| compound | symmetry | theory | remark | result |
|---|---|---|---|---|
| Bi2Te2Se | P21/m, No. 11 | HSE06 with spin–orbit coupling | - | undoped Seebeck coefficient with scattering by density of states (300 K) -294 μV/K; undoped Seebeck coefficient with scattering by density of states (600 K) -163 μV/K; undoped Seebeck coefficient with scattering by density of states (900 K) -131 μV/K |
| RhTaO4 | I41md | r²SCAN with spin–orbit coupling | The undoped crystal's own electrons and holes change the coefficient by 10 μV/K or more up to 10¹⁸ per cm³ at 900 K, and the second set's often at heavier doping and lower temperature too. Those values hang on the gap, and on giving electrons and holes the same relaxation time. r2SCAN usually makes a gap too narrow. HSE06 gives these bands a gap of 2.72 eV | undoped Seebeck coefficient with scattering by density of states (600 K) 470 μV/K; undoped Seebeck coefficient with scattering by density of states (900 K) 318 μV/K |
| Co3InSnS2 | R-3m | r²SCAN with spin–orbit coupling | The undoped crystal's own electrons and holes change the coefficient by 10 μV/K or more up to 10¹⁹ per cm³ at 300 K, up to 10²⁰ at 600 K and up to 10²¹ at 900 K, and the second set's often at heavier doping and lower temperature too. Those values hang on the gap, and on giving electrons and holes the same relaxation time. r2SCAN usually makes a gap too narrow. HSE06 gives these bands a gap of 0.62 eV | undoped Seebeck coefficient with scattering by density of states (300 K) 414 μV/K; undoped Seebeck coefficient with scattering by density of states (600 K) 218 μV/K; undoped Seebeck coefficient with scattering by density of states (900 K) 137 μV/K |
| Ga2SiTe | I-42d, No. 122 | r²SCAN with spin–orbit coupling | The undoped crystal's own electrons and holes change the coefficient by 10 μV/K or more up to 10¹⁸ per cm³ at 900 K, and the second set's often at heavier doping and lower temperature too. Those values hang on the gap, and on giving electrons and holes the same relaxation time. r2SCAN usually makes a gap too narrow. HSE06 gives these bands a gap of 1.28 eV | undoped Seebeck coefficient with scattering by density of states (600 K) 510 μV/K; undoped Seebeck coefficient with scattering by density of states (900 K) 300 μV/K |
| MgZnTe2 | R3m, No. 160 | r²SCAN with spin–orbit coupling | - | undoped Seebeck coefficient with scattering by density of states (900 K) -923 μV/K |
| TiS2 | R-3m, No. 166 | r²SCAN with spin–orbit coupling | The undoped crystal's own electrons and holes change the coefficient by 10 μV/K or more up to 10¹⁹ per cm³ at 300 K, up to 10²⁰ at 600 K and up to 10²⁰ at 900 K, and the second set's often at heavier doping and lower temperature too. Those values hang on the gap, and on giving electrons and holes the same relaxation time. r2SCAN usually makes a gap too narrow. HSE06 gives these bands a gap of 0.61 eV | undoped Seebeck coefficient with scattering by density of states (300 K) 251 μV/K; undoped Seebeck coefficient with scattering by density of states (600 K) 161 μV/K; undoped Seebeck coefficient with scattering by density of states (900 K) 134 μV/K |
| Ca2LaAgSe4 | P2/m | HSE06 with spin–orbit coupling | - | undoped Seebeck coefficient with scattering by density of states (900 K) -936 μV/K |
| ZnGaAlTe2Se2 | P1, No. 1 | r²SCAN with spin–orbit coupling | - | undoped Seebeck coefficient with scattering by density of states (900 K) -475 μV/K |